DFT results

AlGaInSc in Pmmm, No. 47 was studied in revTPSS (remark: doubtful), where its Fermi velocity averaged over the Fermi surface equals 5.978 10⁵ m/s.
Within PBEsol, VMgO₂ in C2/m, No. 12 is found to have a net magnetic moment μ of 0.00 μB per atom.
Within PBEsol, GaIn₄As₃Sb₂ in R3m, No. 160 (under biaxial strain of +1% in the (112̄0) plane) is found to have a lowest Γ-point phonon frequency excluding acoustic modes (imaginary reported as negative) of 26.03 cm-1.
Within r²SCAN, ZnCu₂SiS₂Se₂ in C2, No. 5 (remark: without LO-TO splitting) is found to have a highest Γ-point phonon frequency of 479 cm-1.
Within r²SCAN, CuGaC4N4 in P-43m (-0.75% uniaxial strain along [111]) is found to have a lowest Γ-point phonon frequency excluding acoustic modes (imaginary reported as negative) of 61.99 cm-1, a mean electronic dielectric constant ε_∞ of 2.786, a zero-frequency electronic refractive index (directional average) of 1.669 and a birefringence n_∥ − n_⊥ relative to the optic axis of -0.007.
Within HSE06, Pb₄CGe₃ in P4̄m2, No. 115 is found to have a D(E) averaged from about 0.2 eV below to about 0.2 eV above E_F of 0.208 states/eV per atom, a Hill shear modulus of 25.86 GPa, a modulus of elasticity (Hill average) of 66.20 GPa, an elastic stiffness coefficient c11 of 85.55 GPa, an elastic stiffness coefficient c12 of 28.71 GPa and an elastic stiffness coefficient c13 of 37.15 GPa.
Co₂CaBP in I4mm, No. 107 was studied in PBEsol, where its D(E) averaged from about 0.2 eV below to about 0.2 eV above E_F equals 0.388 states/eV per atom, its Hill shear modulus equals 81.65 GPa, its modulus of elasticity (Hill average) equals 191.7 GPa, its elastic stiffness coefficient c11 equals 281.2 GPa, its elastic stiffness coefficient c12 equals 84.68 GPa and its elastic stiffness coefficient c13 equals 54.85 GPa.
ZnMgCdSSe₂ in Cc, No. 9 was studied in PBEsol, where its calculated minimum direct band gap equals 1.539 eV.
Within r²SCAN, ordered Ga₀.₄Al₀.₆As in Imm2, No. 44 is found to have a Hill shear modulus of 46.09 GPa, a modulus of elasticity (Hill average) of 114.8 GPa, a Poisson's ratio (Hill) of 0.245, an empirical Vickers hardness estimate of 6.960 GPa and a polycrystalline longitudinal elastic wave velocity v_l of 5.618 km s⁻¹.
Within r²SCAN, Ba2SrWO6 in I4/m is found to have a heat of formation of -3.02 eV atom⁻¹.
Within r²SCAN, KLuO2 in R3m is found to have a density ρ of 6.625 g/cm3, an average nearest-neighbor distance ⟨d_NN⟩ of 2.376 Å, an a of 3.364 Å, a c of 18.88 Å and an average of the 6 shortest interatomic distances from the Lu site of 2.260 Å.
Pb₂SnCGe₂ in I4̄m2, No. 119 (strained +1.8% in shear between [001] and [110]) was studied in HSE06 (remark: without LO-TO splitting), where its highest Γ-point phonon frequency equals 434 cm-1.
Within PET-OMAD-S (machine-learned potential), Mg₂Sr₂SiGe in P4mm, No. 99 (uniaxially strained by -2.25% along [110]) is found to have an energy relative to the unstrained structure of 3.246 meV atom⁻¹ and a uniaxial stress (tension positive) of -1.950 GPa.
ZnCu₂Mg₃O₆ in Pm, No. 6 was studied in rVV10, where its density ρ equals 4.110 g/cm3, its average nearest-neighbor distance ⟨d_NN⟩ equals 1.954 Å, its a equals 3.533 Å, its b lattice parameter equals 4.181 Å, its c equals 9.886 Å and its lattice angle β of the conventional cell equals 90.23 degrees.
BN in Fmm2, No. 42 (strained +5.4% in shear between [001] and [010]) was studied in HSE06, where its calculated energy gap equals 4.73 eV. In experiments on unstrained BN (hexagonal, P63/mmc), the band gap is 5.96 eV (indirect).
VPd in P2/m was studied in SevenNet-l3i5 (machine-learned potential) (remark: doubtful: the cells may differ in a second way, such as a distortion that only some of them made, so their differences needn't come from the stated change), where its highest Γ-point phonon frequency of the simulation cell equals 226.6 cm-1.
Within r²SCAN, ZrHfCSe in P6₃mc, No. 186 (cell parameters taken from HfZrCS) is found to have a D(E) averaged from about 0.2 eV below to about 0.2 eV above E_F of 0.168 states/eV per atom.
TlLaSe₂ in R3̄m, No. 166 was studied in r²SCAN, where its bulk modulus B equals 38 GPa.
Within r2SCANh, Sn3GeS2Se6 in P3m1 (+1.6% biaxial strain in the (0001) plane, other dimensions held) is found to have a calculated minimum direct band gap of 1.178 eV.
Within SCAN+rVV10, Al₃CuMg₃Ge₂ in P6̄2m, No. 189 (remark: doubtful: it includes the strain energy of another functional's geometry) is found to have a heat of formation of -0.22 eV atom⁻¹.
CuYSrS₃ in Cmcm, No. 63 was studied in r²SCAN, where its atomic volume equals 21.8 Å^3/atom.
LaScIn4 in P6/mmm was studied in PBEsol, where its ρ(300 K) equals 54.6 μΩ-cm.
Within optPBE-vdW, GaGeSb in R3̄m, No. 166 is found to have a D(E) averaged from about 0.2 eV below to about 0.2 eV above E_F of 0.118 states/eV per atom.
RbCaCl3 in Pm-3m was studied in r²SCAN, where its calculated energy gap equals 5.74 eV.
Within HSE06, Cd₂NaCsSb₂ in P3̄m1, No. 164 is found to have a calculated minimum direct band gap of 0.356 eV, a Hill shear modulus of 15.08 GPa, a modulus of elasticity (Hill average) of 37.63 GPa, an elastic stiffness coefficient c11 of 68.05 GPa, an elastic stiffness coefficient c12 of 20.96 GPa and an elastic stiffness coefficient c13 of 13.12 GPa.
SrCaCuGa in Amm2 was studied in PET-OMat-S (machine-learned potential), where its bulk modulus B equals 31 GPa.
Within rigid-ion Morse (force field), pyrochlore Sc₂Si₂O₇ in Fd3̄m, No. 227 (remark: without LO-TO splitting) is found to have a highest Γ-point phonon frequency of 935 cm-1.
Al₂GaInN₄ in C2/m, No. 12 (under an applied pressure of 4 GPa) was studied in r²SCAN, where its lowest Γ-point phonon frequency excluding acoustic modes (imaginary reported as negative) equals 151.6 cm-1.
Within r²SCAN, Mn₂BaSbAs in I4mm, No. 107 (remark: not the ground state; doubtful: it relaxed to a cell whose proportions differ from the given one's by over 8%) is found to have a net magnetic moment μ of 1.85 μB per atom.
Within rVV10, Hf3S3Se2Te in P3m1 (+2.25% biaxial strain in the (0001) plane) is found to have a lowest Γ-point phonon frequency excluding acoustic modes (imaginary reported as negative) of 17.93 cm-1.
Within vdW-DF-cx, LaPtNiSn in R3m is found to have an atomic volume of 21.0 Å^3/atom.
CaGe₄O₉ in C2, No. 5 (under biaxial strain of +0.5% in the (010) plane) was studied in HSE06, where its calculated energy gap equals 5.15 eV.